{"compound": "interstitial C impurity at a Σ17 asymmetric high-angle grain boundary in bcc Mo (61.9°, (1 -5 5)/(-7 -1 1))", "system": "MLIP stability rank 14/64 (rank 1 most stable), solute coverage 0.71 atoms/nm²", "method": "RPBE", "remark": "not checked against measurements", "segregation energy from its most stable site in bulk Mo (negative if bound) [eV]": -1.47}